First-principles data

Calculations on the band of the bend of OH bonded to Si (mixed with the Si-O stretch of OH bonded to Si; motion of the slab's own bonds; the lower in wavenumber of 2 such; one mode per cell) at the reacting site before the step O-H* + SiH2I2 → O-SiH2I* + HI on amorphous SiO2 with 4.1 OH per nm² (1.5 nm² cell) with GGA-PBEsol (remark: not checked against measurements; one small patch, and a learned potential made the glass; less sure, as it couples to atoms that were held; rough, from few k-points) yield an IR band intensity per simulation cell (sum over both field directions parallel to the surface) of 380 km/mol.
Calculations on a Zr atom (bonded to 3 N and 5 C, and to O of the surface) of intact adsorbed ZrCp(NMe2)3 on amorphous InGaZnO4 with 6.9 OH per nm² (coverage 0.86 per nm²) with r²SCAN ΔSCF on r²SCAN+rVV10 geometries (remark: not checked against measurements; one small patch, and a learned potential made the glass; the surface is metastable, as it has a lower form; at best metastable, as a reacted form is lower; less sure for a transition metal in a compound) yield a core-level Zr 3d5/2 binding-energy shift (relative to Zr bonded to 3 N and 5 C in gaseous ZrCp(NMe2)3) of 1.08 eV, an initial-state part of the Zr 3d5/2 shift (relative to Zr bonded to 3 N and 5 C in gaseous ZrCp(NMe2)3) of 2.10 eV and a final-state (screening) part of the Zr 3d5/2 shift (relative to Zr bonded to 3 N and 5 C in gaseous ZrCp(NMe2)3) of -1.02 eV.
Calculations on a Ga_Si center in 4H-carborundum (4H polytype, charge 0, spin 1/2, on the hexagonal site of Si, about C1 symmetry, nucleus: Ga with 4 C at 1.98 to 2.06 Å, part of the defect, 2.06 Å from the atom with the most spin) with HSE (remark: the isotropic part lacks core polarization) yield a ⁶⁹Ga principal hyperfine coupling constant (smallest in magnitude) of -77.2 MHz, a ⁶⁹Ga principal hyperfine coupling constant (second largest in magnitude) of -151 MHz and a ⁶⁹Ga principal hyperfine coupling constant (largest in magnitude) of -152 MHz.
Calculations on gas-phase negative ion formation via e⁻ + SrI2 → SrI + I⁻ with r²SCAN-D4//ωB97X-D3(BJ) (remark: not checked against measurements) yield a thermodynamic threshold energy at 0 K of 0.69 eV.